[WC] NaS₂F₂ in C2/m, no. 12: formation energy = -1.3 eV/atom